[HSE06] interstitial O in amorphous In-Ga-Zn oxide (In:Ga:Zn = 1:1:4), at a site where it rests at charge 0 as a peroxide ion, with O bonded to Zn at 2.00 Å, In at 2.23 Å, and O bonded to Zn at 1.97 Å, Zn at 1.98 Å, Fermi level at the conduction band minimum, against ½O2 (remark: a learned potential made the glass; not checked against measurements, and a related check on crystals missed; a single hole may be bound too weakly; one site in one model; includes a lasting rearrangement of the glass; a lower form of another sort isn't counted): energy of formation for charge state -1 = 0.07 eV
[HSE06] interstitial N2 molecule in a-InGaZnO of composition In:Ga:Zn = 3:1:2, at a site beside a void where it rests at charge 0 as an N2 molecule, with N bonded to Zn at 2.18 Å, and N bonded to Zn at 2.28 Å, Fermi level at the conduction band minimum, against N2 gas (remark: a learned potential made the glass; not checked against measurements; without dispersion; one site in one model): energy of formation for charge state 0 = 1.49 eV
[rev-vdW-DF2] CHOH/NiSi(010) (Ni/Si-terminated, axis convention b < a < c) (remark: this method missed its lab check): formation energy w.r.t. CH4(g) + H2O(g) + H2(g) = 1.03 eV
[RPBE//rev-vdW-DF2] MoCp(CO)2 adsorbed on Mo(321) (remark: the same calculation in rev-vdW-DF2 missed its lab check): energy of formation from Mo(s), CH4(g), H2O(g) and H2(g) = 7.62 eV
[rev-vdW-DF2] Al(CH3)2 adsorbed on Al-terminated θ-CuAl2(001) precovered with 2.2 acac per nm², 1.83 nm² cell, acac: acetylacetonate (remark: this method missed its lab check on clean surfaces; the surface itself rearranges; the layer has a lower arrangement that the search missed): energy of formation from Al(s), CH4(g) and H2(g) = 0.71 eV
[rev-vdW-DF2] CNC(CH3)NC adsorbate on Ru(10-15) (remark: this method missed its lab check): formation energy w.r.t. CH4(g) + NH3(g) + H2(g) = 4.03 eV
[r2SCAN+rVV10//rev-vdW-DF2] MoCp2 adsorbed on Mo/Si-terminated tetragonal MoSi2(110) (remark: the same calculation in rev-vdW-DF2 missed its lab check): energy of formation from Mo(s), CH4(g) and H2(g) = 11.15 eV
[optB88-vdW//rev-vdW-DF2] CCHCCHCO adsorbed on Ir(111) (remark: the same calculation in rev-vdW-DF2 missed its lab check): formation energy w.r.t. CH4(g) + H2O(g) + H2(g) = 5.61 eV